DFT-PBEsol predicts that CdHgTe2 (P-4m2) has an alloy formation enthalpy from the F-43m parent compounds CdTe and HgTe of 4.623 meV per atom.